Calculated properties

formula; symmetry; case; functional; remark; result
C; Fd-3m; O on C's site next to O on C's site, in its lowest form at each charge; r²SCAN; -; "V_rel (q = +1, EF = VBM) 4.5 Å3; defect relaxation volume in charge state +1 at EF = E_CBM 5.3 Å3; lower bound over defect orientations of the formation energy change per unit tensile biaxial strain in the (001) plane, charge +1, Fermi level at VBM -292 meV/%; maximum dE_f/dε over defect orientations for biaxial tensile strain in the (001) plane, q = +1, EF at the VBM -89 meV/%; strain derivative of the defect formation energy for uniaxial stress along [110] (tensile strain positive), charge state +1, EF at the VBM, minimum over defect orientations -167 meV/%; strain coefficient of the formation energy (tension positive) for uniaxial loading along [110] with free lateral relaxation, most positive over orientations, charge +1, Fermi level at EV 77 meV/%"
rutile GeO₂; -; Ti-for-Ge substitution, minimum-energy configuration at every charge state; DD-r²SCAN; not checked against measurements; "Ω_rel at q = 0 3.5 Å3; strain derivative of the formation energy in charge state 0 under tensile biaxial strain in the (001) plane -67 meV/%; strain derivative of the defect formation energy under uniaxial tension along [100], charge state 0 -18 meV/%"
monoclinic ordered Hf₀.₅Zr₀.₅O₂; #7; N-for-O substitution, chemically ordered alloy, most stable configuration at every charge state; r²SCAN; not checked against measurements; "V_rel (q = -1, EF = VBM) 2.7 Å3; defect relaxation volume in charge state -1 at EF = E_CBM 0.6 Å3; dE_f/dε_∥ ((001) biaxial strain, tension positive, charge state -1, EF = E_VBM) -28 meV/%; first derivative of the defect formation energy with respect to tensile strain, [100] uniaxial stress, q = -1, Fermi level pinned at the top of the valence band 18 meV/%"
4H-SiC; -; C on the Si site adjacent to an O-for-C substitution, minimum-energy configuration at every charge state; DD-r²SCAN; not checked against measurements; "V_rel (q = +2, EF = VBM) -8.7 Å3; defect relaxation volume in charge state +2 at EF = E_CBM -7.8 Å3; dE_f/dε_∥ ((001) biaxial strain, tension positive, charge state +2, EF = E_VBM) 87 meV/%; strain derivative of the defect formation energy for uniaxial stress along [100] (tensile strain positive), charge state +2, EF at the VBM, minimum over defect orientations -22 meV/%; strain coefficient of the formation energy (tension positive) for uniaxial loading along [100] with free lateral relaxation, most positive over orientations, charge +2, Fermi level at EV 148 meV/%"
bixbyite Y₂O₃; -; Mn-for-Y substitution, minimum-energy configuration at every charge state; DD-r²SCAN; not checked against measurements; "V_rel (q = +1, EF = VBM) -18.4 Å3; defect relaxation volume in charge state +1 at EF = E_CBM -13.7 Å3"
rock-salt ZrN; Fm-3m; In on Zr's site; r²SCAN; not checked against measurements; "relaxation volume 1.8 Å3; strain derivative of the formation energy under tensile biaxial strain in the (001) plane -46 meV/%; strain derivative of the defect formation energy under uniaxial tension along [100] -19 meV/%"
monoclinic HfO₂; #14; Os-for-Hf substitution, minimum-energy configuration at every charge state; r²SCAN; not checked against measurements; "V_rel (q = +1, EF = VBM) -1.6 Å3; defect relaxation volume in charge state +1 at EF = E_CBM -0.7 Å3"
Mo; -; Pd–vacancy pair, in the most stable geometry along its diffusion pathway; RPBE; the same calculation in PBEsol missed its lab check; relaxation volume -6.4 Å3
CuAl2; I4/mcm; off-center Zr on Al's site; r²SCAN; a host atom left its site as it relaxed; "defect relaxation volume (192-site supercell) 8.1 Å3; shortest defect–Al distance 2.79 angstrom; distance of the Zr defect atom from the centre of its site 0.69 angstrom"
Ni; Fm-3m; Al on Ni's site next to a vacancy of Ni, in the lowest form on its migration path; PBEsol; "a rival form or path lies close; the same calculation in RPBE missed its lab check"; relaxation volume -1.8 Å3
Rh; -; O interstitial, in the most stable geometry along its diffusion pathway; RPBE; the same calculation in PBEsol missed its lab check; relaxation volume 12.5 Å3
monoclinic Ga₂O₃; -; N-for-O substitution, minimum-energy configuration at every charge state; HSE06; not checked against measurements; Ω_rel at q = 0 2.2 Å3